Calculated properties

r2SCAN+rVV10 shifted to the HSE06 gap predicts that monoclinic TmNa2SbSe4 [P2/m] (remark: 4f levels left out) has a calculated absorption onset relative to the band gap of 0.30 eV, a threshold energy for direct absorption of 10 per micrometer of 2.63 eV, a direct absorption coefficient at 589 nm of 1.2 per μm and a theoretical maximum power conversion efficiency of a 0.5 μm thick solar cell from direct absorption of 17.8 %.
r2SCAN shifted to the HSE06 gap predicts that tetragonal NpPaO6 [I4/mmm] has a calculated absorption onset relative to the band gap of 1.18 eV, a threshold energy for direct absorption of 10 per micrometer of 4.17 eV, a direct absorption coefficient at 589 nm of 0.00 per μm and a theoretical maximum power conversion efficiency of a 0.5 μm thick solar cell from direct absorption of 0.3 %.
r2SCAN+rVV10 shifted to the HSE06 gap predicts that monoclinic HgAg2I3Br [Cm] has a calculated absorption onset relative to the band gap of 0.04 eV, a threshold energy for direct absorption of 10 per micrometer of 2.96 eV, a direct absorption coefficient at 589 nm of 0.61 per μm and a theoretical maximum power conversion efficiency of a 0.5 μm thick solar cell from direct absorption of 19.6 %.
r2SCAN shifted to the HSE06 gap gives monoclinic ScAgCaS3 [P2_1/m] a calculated absorption onset relative to the band gap of 0.96 eV, a threshold energy for direct absorption of 10 per micrometer of 3.20 eV, a direct absorption coefficient at 589 nm of 0.51 per μm and a theoretical maximum power conversion efficiency of a 0.5 μm thick solar cell from direct absorption of 13.1 %.
r2SCAN shifted to the HSE06 gap predicts that LiBiPt2O4 [P4/nmm] has a calculated absorption onset relative to the band gap of 0.81 eV, a threshold energy for direct absorption of 10 per micrometer of 2.42 eV, a direct absorption coefficient at 589 nm of 2.0 per μm and a theoretical maximum power conversion efficiency of a 0.5 μm thick solar cell from direct absorption of 11.1 %.
r2SCAN shifted to the HSE06 gap predicts that monoclinic ZrAg2Se2S [C2/m] has a calculated absorption onset relative to the band gap of 0.28 eV, a threshold energy for direct absorption of 10 per micrometer of 2.25 eV, a direct absorption coefficient at 589 nm of 5.2 per μm and a theoretical maximum power conversion efficiency of a 0.5 μm thick solar cell from direct absorption of 24.8 %.
r2SCAN+rVV10 shifted to the HSE06 gap predicts that trigonal RuZnTlCl6 [P312] has a calculated absorption onset relative to the band gap of 0.00 eV, a threshold energy for direct absorption of 10 per micrometer of 2.10 eV, a direct absorption coefficient at 589 nm of 10 per μm and a theoretical maximum power conversion efficiency of a 0.5 μm thick solar cell from direct absorption of 19.9 %.
r2SCAN+rVV10 shifted to the HSE06 gap predicts that CsKSnI4 [I4mm] has a calculated absorption onset relative to the band gap of 0.00 eV, a threshold energy for direct absorption of 10 per micrometer of 1.78 eV, a direct absorption coefficient at 589 nm of 13 per μm and a theoretical maximum power conversion efficiency of a 0.5 μm thick solar cell from direct absorption of 33.1 %.